Calculated properties

4H-SiC (P63mc), F on C's site, 4H polytype, charge +2, spin 1/2, on the quasi-cubic site of C, about Cs symmetry
functional: HSE06
remark: this charge is never the stable one
total carbon spin population: 0.20 electrons
total fluorine spin population: 0.12 electrons
total silicon spin population: 0.68 electrons

alpha-quartz SiO2 (P3221), C on Si's site next to Ge on Si's site, charge -1, spin 1/2, about C1 symmetry
functional: DD-PBE0 on HSE06 geometries
remark: this charge is never the stable one
total carbon spin population: 0.00 electrons
total germanium spin population: 0.48 electrons
total oxygen spin population: 0.51 electrons
total silicon spin population: 0.01 electrons

cubic diamond (carbon), Cu on a lattice site (CuC), spin-1/2 center with charge -2, near-Cs symmetry
functional: HSE06
total carbon spin population: 0.60 electrons
total copper spin population: 0.40 electrons